Computed values

Sr3Sn2N2 (I4/mmm, #139); r2SCAN; computed energy gap 0.00 eV
TiV3Se8 (R-3m); HSE06; computed energy gap 0.00 eV
Sr2Ga2Al (C2/m, #12); r2SCAN; computed energy gap 0.00 eV
AgVS2 (P63/mmc); HSE06; computed energy gap 0.15 eV
CsNaIrCl6 (P312); HSE06; computed energy gap 1.42 eV
C7H6Cl2N2S (P-1, #2); HSE06; computed energy gap 4.17 eV
Fr2LiCr3F12 (R-3m, #166); HSE06; computed energy gap 4.80 eV
YFe2Al (Pmma, #51); r2SCAN; computed energy gap 0.00 eV